DFT results

Crystal, Symmetry, System, Method, Remark, Result
ZrHfO4, "Pc, No. 7", "complex formed by an Y-on-Zr substitution and a C-on-O substitution, polar orthorhombic phase, Hf and Zr in alternate (001) planes, charge +2, spin 1/2, on the O site with 2 Hf and 2 Zr at a mean 2.19 Å, about C1 symmetry, nucleus: Hf with 6 O at 2.02 to 2.30 Å and 1 C at 2.26 Å, 2.26 Å from the atom with the most spin", DD-PBE0 on HSE06 geometries, -, net unpaired spin inside the atomic Voronoi polyhedron 0.076 electrons
monoclinic ZrO2, P21/c, "Ag on Zr's site, charge +2, spin 1/2, about C1 symmetry, nucleus: Ag with 6 O at 1.96 to 2.10 Å, part of the defect, 2.87 Å from the atom with the most spin", DD-PBE0 on HSE06 geometries, "a lower, rearranged state exists", net unpaired spin inside the atomic Voronoi polyhedron -0.003 electrons
beta-SiC, -, "Fe-on-Si substitution, 3C polytype, charge +1, spin 1/2, about D2d symmetry, nucleus: Si with 4 C at 1.88 to 1.89 Å, 5.34 Å from the atom with the most spin, mean of 4 alike", PBEsol on HSE06 geometries, the ground state is unsure; may be spin-contaminated; not a gapped ground state in this method, net unpaired spin inside the atomic Voronoi polyhedron 0.000 electrons
baddeleyite-type HfO2, -, "complex formed by H at an interstitial site and a W-on-Hf substitution, charge 0, spin 1/2, about C1 symmetry, nucleus: Hf with 7 O at 2.04 to 2.25 Å, 3.31 Å from the atom with the most spin", r²SCAN on HSE06 geometries, -, net unpaired spin inside the atomic Voronoi polyhedron 0.001 electrons
Ge, -, "Au on a lattice site, at the measured lattice, charge 0, spin 1/2, about Cs symmetry, nucleus: Ge with 4 Ge at 2.43 to 2.46 Å, 4.73 Å from the atom with the most spin, mean of 2 alike", HSE06, sensitive to the k-mesh, net unpaired spin inside the atomic Voronoi polyhedron 0.018 electrons; local s-channel spin population (PAW-sphere projection) 0.002 electrons; local p-channel spin population (PAW-sphere projection) 0.010 electrons
Si, -, "complex formed by Pt on a lattice site and Bi on a lattice site, charge 0, spin 1/2, about Cs symmetry, nucleus: Si with 4 Si at 2.35 to 2.36 Å, 5.6 Å from the atom with the most spin", PBEsol on HSE06 geometries, the ground state is unsure, net unpaired spin inside the atomic Voronoi polyhedron 0.026 electrons
rutile TiO2, P42/mnm, "vanadium (V, which isn't a vacancy) on Ti's site, charge -1, spin 1, about D2h symmetry, nucleus: Ti with 6 O at 1.92 to 2.02 Å, 3.54 Å from the atom with the most spin, mean of 4 alike", PBEsol on HSE06 geometries, -, net unpaired spin inside the atomic Voronoi polyhedron 0.040 electrons
alpha-Al2O3, "R-3c, No. 167", "complex formed by a C-on-O substitution and a C-on-O substitution, charge 0, spin 1, about C1 symmetry, nucleus: C with 1 C at 1.43 Å and 3 Al at 1.94 to 2.06 Å, part of the defect and with the most spin", r²SCAN on HSE06 geometries, -, net unpaired spin inside the atomic Voronoi polyhedron 0.701 electrons
β-Si3N4, -, "Os-on-Si substitution, charge +1, spin 1/2, about Cs symmetry, nucleus: Os with 4 N at 1.84 to 1.96 Å, part of the defect and with the most spin", PBEsol on HSE06 geometries, -, net unpaired spin inside the atomic Voronoi polyhedron 0.508 electrons
hafnon (HfSiO4), -, "complex formed by a Si-on-Hf antisite defect and a B-on-Si substitution, charge 0, spin 1/2, about C1 symmetry, nucleus: Si with 4 O at 1.59 to 1.66 Å, 3.13 Å from the atom with the most spin", PBEsol on HSE06 geometries, "a lower, rearranged state exists", net unpaired spin inside the atomic Voronoi polyhedron 0.008 electrons
cubic diamond (C), -, "complex formed by Sn on a lattice site and Mg on a lattice site, charge +1, spin 1/2, about Cs symmetry, nucleus: C with 3 C at 1.49 to 1.61 Å, 1 Mg at 1.87 Å and 1 Sn at 2.31 Å, 3.11 Å from the atom with the most spin, mean of 2 alike", r²SCAN on HSE06 geometries, -, net unpaired spin inside the atomic Voronoi polyhedron 0.127 electrons
InP, -, "Fe-on-In substitution, charge -1, spin 2, about D2d symmetry, nucleus: In with 4 P at 2.54 to 2.57 Å, 4.12 Å from the atom with the most spin, mean of 4 alike", HSE06, -, net unpaired spin inside the atomic Voronoi polyhedron 0.013 electrons; local s-channel spin population (PAW-sphere projection) 0.004 electrons; local p-channel spin population (PAW-sphere projection) 0.008 electrons; atomic d spin population ρ_d (PAW sphere) 0.002 electrons